Crystal	Space group	System	Functional	Remark	Result
amorphous SiO2 with 1.4 free OH per nm²	-	etch step (*O)3SiF + HF(g) + NH3(g) → (*O)2SiF2 + *OH + NH3(g) (HF breaking the Si-O back bond, with NH3 as the proton's relay), at the Si that starts bonded to F at 1.58, O at 1.62, O at 1.64 and O at 1.66 Å, whose 1.66 Å bond breaks, 1.45 nm² cell	HSE06-D3(BJ)//r2SCAN+rVV10	one patch of a glass that a learned potential made; one site of one small amorphous model; other bonds change too; the surface is metastable, as it has a lower form	calculated electronic gap of the thin product slab (surface states included, no gas-phase products present) 6.85 eV; E_HOMO of the reacted slab (E_vac = 0, any gas product removed) -8.60 eV; E_LUMO of the reacted slab (E_vac = 0, any gas product removed) -1.75 eV
monoclinic ZrO2	P21/c	Ca on Zr's site next to Ti on Zr's site, in its lowest form at each charge	DFT-HSE06	the pair may not be bound; the supercell may bias an open shell's anisotropy; not checked against measurements	min eig(Pij), elastic dipole tensor, q = -3, EF − E_VBM = 0 (positive for expansion) 1.9 eV; middle eigenvalue of the elastic dipole tensor, charge state -3, EF at the valence band maximum (positive for lattice expansion) 5.5 eV; largest principal value of the elastic dipole tensor in charge state -3 with the Fermi level at the VBM (positive for lattice expansion) 19.1 eV
SiO2/Al0.25Ga0.75N stack with interfaces on the polar Al0.25Ga0.75N faces	-	Ga atom (bonded to 3 N at 2.01 to 2.03 Å; 0.0 Å from the defect's centre; 0.5 Å into the Al0.25Ga0.75N from the interface at the metal face (0001) of Al0.25Ga0.75N) at a Ga dangling bond (backed by three N) (charge 0; spin moment 1 μB; 0.5 Å into the Al0.25Ga0.75N from the interface at the metal face (0001) of Al0.25Ga0.75N) in a stack	PBEsol ΔSCF on HSE06 geometries	atoms' shifts narrowly missed their lab check; one small model of the interface	initial-state component of the Ga 2p binding-energy shift, referenced to the average peak position inside the pristine Al0.25Ga0.75N -0.13 eV; Ga 2p CLS, final-state term (zero at the mean line inside defect-free Al0.25Ga0.75N) -0.09 eV
bimolecular oxidative-addition reaction between Pt(CH3)2(CO)(g) and GeH4(g) producing PtH(GeH3)(CH3)2(CO)(g)	-	-	PW6B95-D3(BJ)//ωB97X-D3(BJ)	the same calculation in ωB97M-V missed its lab check on transition metals' reaction enthalpies; a species has a lower, rearranged form; the bond is only partly broken in the product	298 K reaction enthalpy -66.3 kJ mol⁻¹
indium gallium oxide (amorphous, 1 In per 5 Ga)	-	Ga atom (bonded to 4 O at 1.86 to 1.92 Å), pristine, quenched model 7	DFT-r2SCAN	such values missed their lab check; a learned potential made the glass	⁷¹Ga QCC (C_Q) -23.0 MHz; asymmetry parameter of the nuclear quadrupole interaction 0.35
amorphous In-Ga oxide (In:Ga = 2:1)	-	In atom (bonded to 6 O; 3.43 Å from the defect) at an O vacancy (charge +2; the missing O was bonded to 3 In; nearest metals In at 2.2 Å, In at 2.3 Å, In at 2.5 Å, In at 3.4 Å and In at 3.4 Å)	HSE06 on r2SCAN geometries	such values missed their lab check, which had only other elements; a learned potential made the glass	C_Q (e²qQ/h) of ¹¹⁵In -246 MHz
wurtzite AlN	P63mc	Ge on Al's site next to Mg on Al's site, charge +1, spin 1/2, about Cs symmetry	r2SCAN on HSE06 geometries	-	total aluminum spin population -0.01 electrons; total germanium spin population 0.00 electrons; total magnesium spin population 0.02 electrons; total nitrogen spin population 0.98 electrons
reaction CH3CH2I* → CH2CH2I* + H* on Ir(111) precovered with 1.9 hfac per nm²	-	1.61 nm² cell, hfac: hexafluoroacetylacetonate	rev-vdW-DF2	this method missed its lab check on clean surfaces' barriers; the clean surface's cell may differ in width	ΔEa,app (covered − clean), with gas-phase reference states 0.49 eV
PtSi	Pnma	MnP-type structure, axes b < a < c, in shear on (010) along [100], other stresses relaxed	DFT-r2SCAN	in r2SCAN the structure is unstable, or nearly so, even before it's strained	bond distance r_Pt–Si (bond with the largest elongation, shear strain 17.5%) 3.135 Å; bond distance r_Pt–Si (bond with the largest elongation, shear strain 21%) 3.242 Å; bond distance r_Pt–Si (bond with the largest elongation, shear strain 24.5%) 3.348 Å; bond distance r_Pt–Si (bond with the largest elongation, shear strain 28%) 3.454 Å; bond distance r_Pt–Si (bond with the largest elongation, shear strain 29.8%) 3.513 Å
bimolecular oxidative-addition reaction between NiCl2(g) and HI(g) producing NiHCl2I(g)	-	-	PW6B95-D3(BJ)//ωB97X-D3(BJ)	the same calculation in ωB97M-V missed its lab check on transition metals' reaction enthalpies; spin-contaminated; a species has a lower, rearranged form	298 K reaction enthalpy 122.4 kJ mol⁻¹
glassy InGaZnO4	-	reaction In-O + NH3 → In-NH2 + H-O of one molecule with one In-O bond, one representative bond of length 2.14 Å between the attacked In (bound to 6 O) and the departing O (bound to 1 Ga and 2 In, at 120° and 131° to the bond)	r2SCAN on r2SCAN+rVV10 geometries	barely checked against measurements; a learned potential made the glass; other bonds change too; probably about 0.2 eV too low, to judge by coupled cluster on molecules; the search is unsure in glasses with a metal	transition state energy ETS (referenced to the free gas and pristine glass) 2.41 eV; activation barrier ΔE‡ referenced to the molecule's most stable precursor state at the bond 0.42 eV
hydroxyl-covered (0001) facet of hexagonal-phase La2O3 (10.0 OH/nm²)	-	band of the bend of OH bonded to three La (the highest in wavenumber of 4 such; one mode per cell) at the reacting site before the step O-H* + O-HfCl3* → (O)2HfCl2* + HCl (earlier: HfCl4 binds at O-H and loses Cl as HCl), cell area 1.2 nm²	r2SCAN+rVV10	not checked against measurements; one of several forms of this termination	IIR per cell (E ⊥ surface) 0.9 km/mol
sapphire (aluminum oxide)	-	tungsten at the aluminum position (WAl), N↑ − N↓ equivalent to 1 μB at q = -2 and 0 μB at q = -3	DFT-HSE06	one charge is never the lowest (negative U); a lower state was found; such energies were too low in their lab check	vertical defect-to-conduction-band transition energy, initial charge -3 2.34 eV; vertical emission energy for radiative capture of a hole by the defect in charge state -3 5.77 eV
a free-standing (-111) film of 6 cation layers cut from monoclinic (P21/c) HfO2	-	with 2 H2O taken up on each face per 44 Å² cell	r2SCAN+rVV10	not checked against measurements; sensitive to the arrangement of H; the k-mesh can miss a band edge	ionization energy averaged over both surfaces 6.50 eV; electron affinity χ (two-surface average) 1.89 eV; calculated bandgap (counting any surface states) 4.61 eV
cation-anion co-doped m-Hf0.5Zr0.5O2 (P21/c), Ga on 3.12% of cation sites, F on 1.56% of anion sites	-	no applied stress, one SQS realization with cell contents Zr16Hf15GaO63F	DFT-HSE06	-	mean strain-clamped static permittivity, electronic plus ionic 17.9; smallest principal value of εr^S (static) 15.2; middle principal static relative permittivity at fixed strain 18.6; ε_max^S (static, largest principal value) 20.0
B1 magnesia	-	vacancy–boron complex (VO–BMg), charge +2, spin 1/2, about Cs symmetry, nucleus: O with 6 Mg at 2.05 to 2.12 Å, 2.1 Å from the atom with the most spin, mean of 2 alike	DFT-HSE06	-	p-projected spin magnetization within the atom's PAW sphere 0.017 electrons
hafnon (hafnium orthosilicate)	-	lanthanum–fluorine complex (LaHf–FO), charge -1, spin 1/2, about Cs symmetry, nucleus: O with 1 Si at 1.65 Å and 2 Hf at 2.08 to 2.27 Å, 1.65 Å from the atom with the most spin, mean of 2 alike	r2SCAN on HSE06 geometries	this charge is never the stable one	nuclear quadrupole coupling constant of ¹⁷O 2.93 MHz; site spin magnetisation (Voronoi-cell integration) 0.058 electrons
adsorbate-free Co (0001) facet	-	Cl atom (bonded to 3 Co of the surface; one of 4 alike) of reacted GeCl4 (split into Ge (on Co) and 4 × Cl (on Co)), adsorbate coverage of 1.19 per nm²	r2SCAN ΔSCF on r2SCAN+rVV10 geometries	not checked against measurements; other products may be lower	BE(Cl 2p3/2) + Φ(adsorbate-free surface) − BE(Cl 2p3/2, Cl bonded to Ge in GeCl4 gas) -2.88 eV; Cl 2p3/2 BE shift, initial-state part (adsorbate-free surface WF added, reference: Cl bonded to Ge in gas-phase GeCl4) 0.11 eV; electronic relaxation part of the work-function-corrected chlorine 2p3/2 XPS shift vs. Cl attached to Ge in GeCl4 vapour (Φ of the adsorbate-free surface added) -2.99 eV
amorphous Ga-Zn oxide (Ga:Zn = 2:1)	-	Ga atom (bonded to 4 O; 3.44 Å from the defect) at an O vacancy with one H 3.4 Å away (charge +1; as H on metal; the missing O was bonded to 2 Ga and 1 Zn; the metals nearest to the vacant site are Ga at 1.7 Å, Ga at 2.0 Å, Zn at 2.1 Å, Ga at 3.3 Å and Zn at 3.4 Å)	DFT-r2SCAN	not checked against measurements; a learned potential made the glass; without the cell's charged background, about 0.2 eV higher per unit of positive charge; with the core hole its sign may differ	Ga 1s BE shift (initial state only) vs. mean Ga BE of the defect-free film -0.03 eV; ΔEB(Ga 1s, initial state) with respect to the same site in the defect-free cell -0.18 eV
amorphous phase of In-Ga-Zn-O with 10:1:1 cation stoichiometry	-	In atom (bonded to 6 O at 2.09 to 2.28 Å), pristine, quenched model 7	HSE06 on r2SCAN geometries	such values missed their lab check, which had only other elements; a learned potential made the glass	C_Q (e²qQ/h) of ¹¹⁵In -202 MHz
zinc-blende InP	F-43m	Au on In's site, in its lowest form at each charge	DFT-HSE06	the spin is unsure	V_rel (q = 0) -7.8 Å^3; (dE_f/dε_∥)_min over orientations, (001) biaxial strain, tension positive, q = 0 -5 meV/%; maximum dE_f/dε over defect orientations for biaxial tensile strain in the (001) plane, charge state 0 49 meV/%; rate of change of the formation energy with uniaxial-stress tensile strain along [110], q = 0, lowest value over orientations -34 meV/%; highest slope of formation energy vs. tensile strain among defect orientations, uniaxial stress along [110], charge 0 30 meV/%
gas-phase reaction CoCp(CO)2 + Si(OCH3)(OSiH3)3 → Co(CH3O)(CO)2 + Si(OSiH3)3(cyclo[CHCHCHCHCH])	-	second reactant: a molecular model of a methoxy group; surface modeled: silica	PW6B95-D3(BJ)//ωB97X-D3(BJ)	not checked against measurements; a lower saddle may exist	enthalpy change from the isolated reactants to the transition state of step 1 of 2 on the S = 1 surface at 298 K 141.3 kJ mol⁻¹
molybdenum disilicide (MoSi2)	No. 139	(001) cleavage through a layer of substitutional S on Si sites, C11b structure with 2.44 S atoms per nm² (equivalently 1 per 4 2D primitive cells), neutral cell, separation between planes 1.33 Å apart, both faces terminated by Si, relaxed fracture surface with S on it	DFT-r2SCAN	-	net Bader charge of sulfur -0.76 e; d_min(S-Mo) 2.553 Å; vertical position of S with respect to the outermost host atom (positive outward) 0.02 Å
clean (100) surface of MnO	-	reaction Mn* + NbF5(g) → [1 Nb in Mn's place, with 3 F adsorbed]* + MnF2(g) at a top Mn atom (originally bonded to 5 O), 1.35 nm² surface cell	r2SCAN+rVV10	not checked against measurements	reaction energy of the conversion -0.26 eV